Simulation summary

tetragonal Ag₂HgSnTe₄ (I4̄, #82), temperature: 300 by Boltzmann equation in r²SCAN+rVV10 -> mode-averaged phonon linewidth normalized by frequency at 300 K in r2SCAN with van der Waals corrections 5.9 %, relative coherence contribution to the lattice thermal conductivity at 300 K (BTE, r2SCAN) 14.65 %